Simulation summary

optB86b-vdW gives NaW₂O₂Br₆ (space group Immm) a magnetic moment of 0.00 Bohr magnetons per atom.

r2SCAN meta-GGA gives Li4Be2P2S (space group I4/mmm) a magnetic moment of 0.00 Bohr magnetons per atom.

r2SCAN+rVV10 gives BaRh2 (space group Fd-3m) a magnetic moment of 0.17 Bohr magnetons per atom.

DFT (PBEsol) predicts that Sn2SbTe (space group P4/mmm) has a magnetic moment of 0.00 Bohr magnetons per atom.

HSE06+D3 gives Ge2TeSe (space group R-3m) a magnetic moment of 0.00 Bohr magnetons per atom.

optB86b-vdW predicts that Sr₂SBr₂ (space group P-3m1) has a magnetic moment of 0.00 Bohr magnetons per atom.

DFT-LDA predicts that Li₂MgZrF₈ (space group I-4) has a magnetic moment of 0.00 Bohr magnetons per atom.

DFT (PBEsol) gives BiNbS₂ (space group R3m) a magnetic moment of 0.00 Bohr magnetons per atom.

r2SCAN+rVV10 predicts that GaSBr (space group Pnma) has a magnetic moment of 0.00 Bohr magnetons per atom.

r2SCAN meta-GGA gives ZnBe₄S₅ (space group Cm) a magnetic moment of 0.00 Bohr magnetons per atom.

r2SCAN+rVV10 predicts that CaAcSnH (space group P4/nmm) has a magnetic moment of 0.00 Bohr magnetons per atom.

r2SCAN meta-GGA gives CaNiCd₂ (space group Cmcm) a magnetic moment of 0.00 Bohr magnetons per atom.